Computed values

Si (space group P42/mnm)
functional: PET-MAD-S 1.6 (machine-learned potential)
energy relative to the P43212 structure: -86.31 meV/atom